Computed values

crystal & system & functional & remark & ⁷¹Ga quadrupole coupling constant (C_Q) [MHz] \\
\hline
amorphous InGaZnO4 & Ga atom (bonded to 6 O; 3.05 Å from the defect) at interstitial H (charge -1; as H on metal; nearest metals In at 1.8 Å, In at 1.8 Å, Ga at 2.7 Å, Ga at 3.1 Å and In at 3.2 Å) & LAK on r2SCAN geometries & such values missed their lab check; a learned potential made the glass; usually not the lowest form at this charge & -18.0 \\